Simulation summary

Calculations on Al1 Au1 Cu1 In1 Te4 in I-4, no. 82 (+1.6% biaxial strain in the (110) plane) with DFT (LDA) yield an atomic volume of 29.1 Å3/atom.
Calculations on Ni2 Sc7 Te2 in Imm2, no. 44 (+1.5% uniaxial strain along [100]) with hybrid DFT (HSE06) yield an atomic volume of 21.7 Å3/atom.
Calculations on ordered In0.6Ga0.4P0.4As0.6 in Cm, no. 8 with MACE-MPA-0 (machine-learned potential) yield an atomic volume of 25.9 Å3/atom.
Calculations on Hf1 Pd6 Sn1 in P4/mmm, no. 123 with mBEEF yield an atomic volume of 15.6 Å3/atom.